Calculated properties

Crystal; System; Functional; Remark; Result
TiN(111) terminated by a full O overlayer where the next N plane would sit, with one H per three O; bis(acetylacetonato)dicarbonylruthenium adsorbed, in-plane cell area 1.62 nm²; transition-state theory on optB88-vdW//r2SCAN+rVV10; not checked against measurements; "Arrhenius activation energy of molecular desorption (250 °C) 1.15 eV; log10 of the rate constant of molecular desorption in s⁻¹ (150 °C) 7.8; log10 of the rate constant of molecular desorption in s⁻¹ (250 °C) 10.4; log10 of the rate constant of molecular desorption in s⁻¹ (350 °C) 12.2"
clean Ru(0001); "HfCl4 adsorbed on a full inhibitor layer of 1-hexene (bound by BuCHCH2 → C6H11* + ½ H2; 4.4 per nm²), in-plane cell area 1.57 nm²"; transition-state theory on r2SCAN+rVV10; "not checked against measurements; with estimated vibrations"; "Arrhenius activation energy of molecular desorption (250 °C) 0.39 eV; log10 of the prefactor of molecular desorption in s⁻¹ (250 °C) 16.5; log10 of the rate constant of molecular desorption in s⁻¹ (150 °C) 11.7; log10 of the rate constant of molecular desorption in s⁻¹ (250 °C) 12.7"
amorphous HfO2 with 6.7 F per nm²; "tricarbonyl(trimethylenemethane)ruthenium adsorbed on a full inhibitor layer of aniline (bound by aniline → aniline*; 3.3 per nm²), less one molecule per cell,, 1.19 nm² cell"; transition-state theory on r2SCAN+rVV10; "not checked against measurements; one patch of a glass that a learned potential made; the slab has a lower form; with estimated vibrations"; "Arrhenius activation energy of molecular desorption (250 °C) 0.63 eV; log10 of the prefactor of molecular desorption in s⁻¹ (250 °C) 17.6; log10 of the rate constant of molecular desorption in s⁻¹ (150 °C) 10.1; log10 of the rate constant of molecular desorption in s⁻¹ (250 °C) 11.5; log10 of the rate constant of molecular desorption in s⁻¹ (350 °C) 12.5"
clean Co(0001); "dicarbonyl(cyclopentadienyl)cobalt adsorbed on a full inhibitor layer of aniline (bound by aniline → C6H6N* + ½ H2; 2.0 per nm²), less one molecule per cell,, in-plane cell area 1.47 nm²"; transition-state theory on r2SCAN+rVV10; "not checked against measurements; with estimated vibrations"; "Arrhenius activation energy of molecular desorption (250 °C) 2.75 eV; log10 of the prefactor of molecular desorption in s⁻¹ (250 °C) 18.7; log10 of the rate constant of molecular desorption in s⁻¹ (150 °C) -14.1; log10 of the rate constant of molecular desorption in s⁻¹ (250 °C) -7.9; log10 of the rate constant of molecular desorption in s⁻¹ (350 °C) -3.6"
OH-terminated amorphous SiO2 (4.1 OH nm⁻²); "bis(ethylcyclopentadienyl)ruthenium adsorbed on a full inhibitor layer of phenylphosphonic acid (bound by PhPO3H2 + OH* → PC6H6O3* + H2O; 3.4 per nm²), in-plane cell area 1.45 nm²"; transition-state theory on HSE06-D3(BJ)//r2SCAN+rVV10; "not checked against measurements; one patch of a glass that a learned potential made; the slab has a lower form; with estimated vibrations"; "Arrhenius activation energy of molecular desorption (250 °C) 0.64 eV; log10 of the rate constant of molecular desorption in s⁻¹ (150 °C) 10.6; log10 of the rate constant of molecular desorption in s⁻¹ (250 °C) 12.1; log10 of the rate constant of molecular desorption in s⁻¹ (350 °C) 13.0"
clean Cu(111); Mo(C6H6)2 adsorbed, in-plane cell area 0.88 nm²; transition-state theory on optB88-vdW//r2SCAN+rVV10; "not checked against measurements; a structure isn't fully relaxed"; "Arrhenius activation energy of molecular desorption (250 °C) 0.97 eV; log10 of the rate constant of molecular desorption in s⁻¹ (150 °C) 4.4; log10 of the rate constant of molecular desorption in s⁻¹ (250 °C) 6.6; log10 of the rate constant of molecular desorption in s⁻¹ (350 °C) 8.1; log10 of the rate constant of molecular desorption in s⁻¹ (450 °C) 9.2"
amorphous MoO3 with 4.1 OH per nm² (a model of molybdenum's native oxide), carrying the product of O-H* + Mo(NtBu)2(NMe2)2 → O-Mo(NtBu)2(NMe2)* + HNMe2; H2 adsorbed, in-plane cell area 1.46 nm²; transition-state theory on optB88-vdW//r2SCAN+rVV10; "not checked against measurements; one patch of a glass that a learned potential made"; "Arrhenius activation energy of molecular desorption (250 °C) 0.05 eV; log10 of the rate constant of molecular desorption in s⁻¹ (150 °C) 12.4; log10 of the rate constant of molecular desorption in s⁻¹ (250 °C) 12.5; log10 of the rate constant of molecular desorption in s⁻¹ (350 °C) 12.6; log10 of the rate constant of molecular desorption in s⁻¹ (450 °C) 12.6"
clean W(110); "pentakis(dimethylamido)tantalum adsorbed on a full inhibitor layer of aniline (bound by aniline → C6H6N* + ½ H2; 2.7 per nm²), less one molecule per cell,, in-plane cell area 1.48 nm²"; transition-state theory on rev-vdW-DF2//r2SCAN+rVV10; "not checked against measurements; with estimated vibrations"; "Arrhenius activation energy of molecular desorption (250 °C) 0.83 eV; log10 of the rate constant of molecular desorption in s⁻¹ (150 °C) 9.8; log10 of the rate constant of molecular desorption in s⁻¹ (250 °C) 11.7; log10 of the rate constant of molecular desorption in s⁻¹ (350 °C) 12.9"
amorphous Al2O3 with 7.2 OH per nm²; "bis(acetylacetonato)dioxomolybdenum adsorbed on a full inhibitor layer of (dimethylamino)trimethylsilane (bound by SiMe3(NMe2) + H* → SiC3H9* + C2H7N; 2.7 per nm²), 1.11 nm² cell"; transition-state theory on optB88-vdW//r2SCAN+rVV10; "not checked against measurements; one patch of a glass that a learned potential made; the slab has a lower form; with estimated vibrations"; "Arrhenius activation energy of molecular desorption (250 °C) 1.06 eV; log10 of the rate constant of molecular desorption in s⁻¹ (150 °C) 5.9; log10 of the rate constant of molecular desorption in s⁻¹ (250 °C) 8.4; log10 of the rate constant of molecular desorption in s⁻¹ (350 °C) 10.0"
pristine cubic TaN(100), distorted; "tetrakis(dimethylamido)hafnium adsorbed on a full inhibitor layer of aniline (bound by aniline → C6H6N* + ½ H2; 3.9 per nm²), in-plane cell area 1.54 nm²"; transition-state theory on optB88-vdW//r2SCAN+rVV10; "not checked against measurements; its electronic state is in doubt; the ideal slab's distortion is peculiar to this cell; with estimated vibrations"; "Arrhenius activation energy of molecular desorption (250 °C) 0.86 eV; log10 of the rate constant of molecular desorption in s⁻¹ (150 °C) 8.9; log10 of the rate constant of molecular desorption in s⁻¹ (250 °C) 10.8; log10 of the rate constant of molecular desorption in s⁻¹ (350 °C) 12.2"
clean Mo(110); (2,4-dimethylpentadienyl)(ethylcyclopentadienyl)ruthenium adsorbed, in-plane cell area 1.12 nm²; transition-state theory on optB88-vdW//r2SCAN+rVV10; "not checked against measurements; crowded by its periodic images; the adsorbed molecule has a nearly broken bond"; "Arrhenius activation energy of molecular desorption (250 °C) 3.58 eV; log10 of the rate constant of molecular desorption in s⁻¹ (150 °C) -23.8; log10 of the rate constant of molecular desorption in s⁻¹ (250 °C) -15.6; log10 of the rate constant of molecular desorption in s⁻¹ (350 °C) -10.1; log10 of the rate constant of molecular desorption in s⁻¹ (450 °C) -6.2"
4H-SiC(0001) with 1 ML of OH (one atop each surface Si); bis(cyclopentadienyl)ruthenium adsorbed, in-plane cell area 0.98 nm²; transition-state theory on ωB97M-V//r2SCAN+rVV10; "not checked against measurements; on the hexagonally stacked one of this polytype's two terraces"; "Arrhenius activation energy of molecular desorption (250 °C) 0.51 eV; log10 of the rate constant of molecular desorption in s⁻¹ (150 °C) 10.1; log10 of the rate constant of molecular desorption in s⁻¹ (250 °C) 11.3; log10 of the rate constant of molecular desorption in s⁻¹ (350 °C) 12.1; log10 of the rate constant of molecular desorption in s⁻¹ (450 °C) 12.7"